First-principles data

Q: What does r2SCAN meta-GGA give for YPdAl4 (space group Cmcm)?
A: The Y 4d orbital occupancy per atom is 2.3, the Y 4d-band center vs. E_F (occupied states) is -2.42 eV, the Pd 4d orbital occupancy per atom is 9.3, the Pd 4d-band center vs. E_F (occupied states) is -4.61 eV, the Al 3p orbital occupancy per atom is 2.1 and the Al 3p-band center vs. E_F (occupied states) is -3.44 eV.